Computed values

With GLLB-SC, we obtain for trigonal GaAlPAs in P3m1 ((0001) in-plane biaxial strain of +1%, no out-of-plane cell relaxation) a mean electron effective mass of 0.16 m_e. With DFT-PBEsol, we obtain for monoclinic Sc$_{2}$InGa$_{3}$N$_{6}$ in Pm (biaxially strained by +0.75% in the (010) plane) a longest distance from Sc to its first shell of neighbours of 2.295 Å and a strain normal to the (010) plane of -0.417 %.